First-principles data

According to PBE+D3(BJ), the (110) surface of zinc-blende GaAs (F-43m) (4.0 Å film) has an electron affinity of 3.67 eV. Measurements on the (110) surface of GaAs (F-43m) find an electron affinity of 4.07 eV (single crystal, (110) face, photoelectric threshold minus gap).